Calculated properties

DFT-r2SCAN run on a-In-Ga-O (cation ratio In:Ga = 1:5), Ga atom (neighbours O at 1.85, 1.88 and 1.90 Å; nearest metal Ga at 3.18 Å; 2.13 Å from the defect) with the most spin in its sphere at interstitial H (charge 0; as a hydroxyl; nearest metals Ga at 2.1 Å, Ga at 2.4 Å, In at 2.7 Å, Ga at 2.7 Å and Ga at 3.3 Å) (remark: a learned potential made the glass; this form is never the stable one in HSE06) finished: s-channel spin population in the atom's projector augmented-wave sphere = 0.145 electrons, α minus β p-electron population in the atom's PAW sphere = 0.118 electrons, on-site d spin population (PAW sphere) = 0.010 electrons
DFT-PBEsol run on Si-doped rutile TiO2 (1 Si replacing Ti in 8 formula units), Cm phase under (110) epitaxial strain to match MoO2 (remark: not checked against measurements; for one orientation of the dopants) finished: elastic strain energy relative to the stress-free state = 119.7 meV per formula unit, mean biaxial stress (negative if compressive) = -6.5 GPa, strain applied to the film plane via the basal-plane lattice parameter (tension positive) = 6.48 %, in-plane strain ε∥ applied via c (> 0 for tension) = -4.80 %
DFT-r2SCAN run on amorphous InGaZnO4 (cooled at 3 K/ps), Zn atom (bonded to 4 O and 1 H; to 4 O without the defect; 2.00 Å from the defect) at an O vacancy holding one H (charge +1; as H on metal; the missing O was bonded to 1 Ga and 2 Zn; nearest metals Ga at 1.5 Å, Zn at 2.0 Å, Zn at 2.6 Å, Ga at 2.9 Å and Ga at 2.9 Å) (remark: not checked against measurements; a learned potential made the glass; includes a lasting rearrangement of the glass; without the cell's charged background, about 0.2 eV higher per unit of positive charge; with the core hole its sign may differ) finished: Zn 1s BE shift (initial state only) vs. mean Zn BE of the defect-free film = 0.42 eV, initial-state contribution to the Zn 1s binding energy shift, referenced to the same atom with no defect present = 0.18 eV
r²SCAN+rVV10 run on SiCl4 on hydroxylated β-Ga2O3(010) with 5.8 nm⁻² terminal and 5.8 nm⁻² bridging OH, non-dissociative adsorption, θ = 0.73 nm⁻² (remark: at best metastable, as a reacted form is lower in r2SCAN+rVV10; a bond of the surface opens) finished: surface preparation energy (distortion to the adsorption geometry) = 3.82 eV, E(adsorbate in adsorbed geometry) − E(relaxed free adsorbate) = 5.42 eV, adsorbate-surface interaction energy relative to the deformed fragments = -10.44 eV, adsorption energy contribution from nonlocal vdW correlation = -0.66 eV, change in vibrational zero-point energy (ZPE) due to adsorption = 0.04 eV, largest harmonic wavenumber of the adsorbed species = 708 cm^-1
HSE06 ΔSCF on r²SCAN+rVV10 geometries run on gaseous bis(cyclopentadienyl)dimethyltitanium (TiCp2Me2), Ti atom (bonded to 12 C), in the isolated-molecule limit (remark: less sure for a transition metal in a compound) finished: Ti 2p3/2 BE shift from Ti with 4 bonded Cl neighbors in TiCl4 vapor = -4.25 eV
DD-r²SCAN run on monoclinic ZrO2, Rh dopant on a Zr site, spin state with total moment 2 μB for defect charge +1 and 1 μB for defect charge 0 (remark: such values missed their lab check) finished: Franck–Condon relaxation energy in charge state +1 after a vertical transition from charge state 0 = 0.78 eV, Huang–Rhys factor in charge state +1, starting from the geometry of charge state 0 = 18, effective harmonic phonon energy of the q = +1 potential energy curve in the +1/0 configuration coordinate diagram = 36 meV, Franck–Condon relaxation energy in charge state 0 after a vertical transition from charge state +1 = 0.91 eV, Huang–Rhys factor in charge state 0, starting from the geometry of charge state +1 = 21, effective harmonic phonon energy of the q = 0 potential energy curve in the +1/0 configuration coordinate diagram = 36 meV
r²SCAN molecular dynamics run on uncovered W(100) substrate, one impact of a neutral 25 eV He atom, incident along the normal, on a line that passes 1.08 Å from W at the top and 1.44 Å from W 1.5 Å below the top, slab at 0 K (remark: not checked against measurements; one trajectory, not a mean) finished: number of target bonds broken and not re-formed = 0.00
DD-r²SCAN run on 4H-SiC, O–P defect pair (O(i)–P(Si)), ground-state structure at each charge state q (remark: not checked against measurements) finished: (−/+) charge transition level above the VBM = 2.37 eV, dε(+1/-1)/dP, referenced to the VBM = 0 meV/GPa, linear pressure coefficient of E_CBM − ε(+1/-1) = 3 meV/GPa